DFT results

Calculations on the reaction N-H* + WCl5 → N-WCl4* + HCl at a full inhibitor layer of acetylacetone (enol) (bound by Hacac + NH2* → C5H7O2* + NH3; 3.4 per nm²), less one molecule per cell, on a-Si₃N₄ with 4.3 NH₂/nm² and 4.3 NH/nm² (cell footprint 1.16 nm², gas pressure set to 10 Pa) with transition-state theory on rev-vdW-DF2//r2SCAN+rVV10 (remark: not checked against measurements; from a constrained structure, not a true saddle; its edge-sharing tetrahedra may be unusually reactive; one patch of a glass that a learned potential made; the slab has a lower form; the true top may be higher; with estimated vibrations) yield a log10 of the net rate per site in s⁻¹ at 250 °C, for this reaction in the absence of competing ones of -7.3, a log10 of the net rate per site in s⁻¹ at 400 °C, for this reaction in the absence of competing ones of -5.5 and a log10 of the net rate per site in s⁻¹ at 550 °C, for this reaction in the absence of competing ones of -4.8.
Calculations on an isolated pair of neutral Mg and Sb atoms (lowest electronic state found, head-on collision, by centre-of-mass energy) with scalar-relativistic ωB97M-V (remark: not checked against measurements; the basis may hold a barely bound electron too tightly) yield a distance of closest approach at 3000 eV of 0.3549 angstrom.
Calculations on Pt migration by the interstitial mechanism in Ti5Si3 (P63/mcm) with r²SCAN yield a Pt magnetic moment at the saddle point of 0.0 μB, a relaxation volume at the saddle point of 19.3 Å³, a minimum Pt-Ti distance at the transition state of 2.36 angstrom and a minimum Pt-Si distance at the transition state of 2.70 angstrom.
With r²SCAN, we obtain for interstitial O next to interstitial O in 4H-SiC (P63mc) (4H polytype, charge 0, on the C site with 4 Si at 1.88 to 1.90 Å, atom: C with 2 O at 1.40 to 1.42 Å and 2 Si at 1.85 Å, 1.4 Å from the defect) a C Bader charge q (ground state) of -0.28 e and a defect-induced change in the Bader charge on carbon of 2.45 e.
Calculations on an O atom (bonded to 4 Ga; 3.06 Å from the defect) at interstitial H (charge -1; as H on metal; nearest metals Ga at 1.6 Å, Ga at 2.1 Å, Ga at 2.8 Å, Ga at 2.8 Å and Ga at 3.5 Å) in amorphous Ga2O3 with HSE06 on r2SCAN geometries (remark: such values missed their lab check; a learned potential made the glass; usually not the lowest form at this charge) yield a ¹⁷O quadrupolar coupling constant C_Q of 2.35 MHz.
With r2SCAN+rVV10, we obtain for a Si dangling bond (backed by two Si and one Ge, a model of the Pb1 centre) near the interface of SiO2 on Si0.75Ge0.25(001) strained to Si (1.0 Å into the Si0.75Ge0.25 from interface 1, total charge 0, reaction: Si-H + HF → Si-F + H2) (remark: one path at one site in one model; the reactants have a lower arrangement; not checked against measurements) an energy of the initial state with respect to a lone neutral passivated site and a free HF molecule of -0.26 eV.
Calculations on an O atom (in a molecule with no bond to the surface; bonded to C; accepting 2 H bonds from O) of intact adsorbed acetone on amorphous SiO₂ surface at a coverage of 4.1 OH per nm² (adsorption density 0.69 nm⁻²) with r2SCAN ΔSCF on r2SCAN+rVV10 geometries (remark: not checked against measurements; one small patch, and a learned potential made the glass; the surface is metastable, as it has a lower form; at best metastable, as a reacted form is lower) yield a core-level O 1s binding-energy shift (relative to O bonded to C in gaseous acetone) of 0.76 eV, an initial-state part of the O 1s shift (relative to O bonded to C in gaseous acetone) of 1.76 eV and a final-state (screening) part of the O 1s shift (relative to O bonded to C in gaseous acetone) of -1.00 eV.
Calculations on Mg in place of Ti paired with a vacancy of O at the head-to-tail 90° domain wall on (101) in tetragonal PbTiO3 (charge 0, defect at (0.5, 0.5, 0.5) and (0.5, 0.5, 0) of the non-polar parent's cell, one defect per 89 Å² of wall) with PBEsol on r2SCAN+rVV10 geometries (remark: not checked against measurements) yield a trapping energy of the defect at the domain wall, positive if attractive of 0.302 eV and an unsigned energy difference of the defect between the two domains of 0.113 eV.